{"compound": "pristine Cu(111) after an uptake of 4.6 F atoms nm⁻²", "system": "recoil ejection of Cu from the surface, kick along the outward normal to the Cu atom, which has 9 Cu-Cu and 1 Cu-F bonds to the surface and lies 1.45 Å below the highest atom, 0.66 nm² cell at 0 K", "method": "r2SCAN molecular dynamics", "remark": "not checked against measurements", "outward kinetic energy left to the Cu once it has escaped (estimated after a recoil of 5.876 eV) [eV]": 0.36, "outward kinetic energy left to the Cu once it has escaped (estimated after a recoil of 6.68 eV) [eV]": 1.22}